First-principles data

Pd6Y2Sb3 (#157), Ge_Sb defect, sublattice concentration 1/9
functional: MACE-MPA-0 (machine-learned potential)
substitution energy: -0.2 eV

ReMo3S4Se4 (#156), I_Se defect (site 3 of 4), sublattice concentration 1/12
functional: HSE06+D3(BJ)
substitution energy: 1.7 eV

AuAgS (#11), As_S defect, sublattice concentration 1/12
functional: HSE06+D3(BJ)
remark: doubtful: it includes the strain energy of another functional's geometry
substitution energy: 1.5 eV

hexagonal GaYO3 (#185), Se_O defect (site 3 of 4), sublattice concentration 1/18
functional: HSE06
substitution energy: 4.2 eV

SnGa5Sr3Ba2 (#187), In_Sn defect, sublattice concentration 1/4
functional: r2SCAN+SOC
remark: doubtful: it includes the strain energy of another functional's geometry
substitution energy: 1.0 eV

YCo2In (Pmma), Ag substituting for In, 1 in 8
functional: PBEsol
substitution energy: 0.4 eV

Ni2HfSi2 (#139), Mn_Si defect, sublattice concentration 1/10
functional: PBEsol
substitution energy: 2.6 eV

5H-AlCaSi, Ti_Ca defect (site 3 of 3), sublattice concentration 1/15
functional: LDA
remark: doubtful: it includes the strain energy of another functional's geometry
substitution energy: 1.2 eV

Y4O (#221), N_O defect, sublattice concentration 1/8
functional: vdW-DF
remark: doubtful: it includes the strain energy of another functional's geometry
substitution energy: 2.6 eV

ZnSrF4 (#15), K_Sr defect, sublattice concentration 1/4
functional: MACE-MPA-0 (machine-learned potential)
substitution energy: 5.6 eV

AgPdSrGe2 (#119), Ga_Ge defect, sublattice concentration 1/10
functional: PBEsol
substitution energy: 0.1 eV

Cu2RhBa (#160), Cs_Ba defect, sublattice concentration 1/8
functional: vdW-DF3-opt2
remark: doubtful: it includes the strain energy of another functional's geometry
substitution energy: 1.7 eV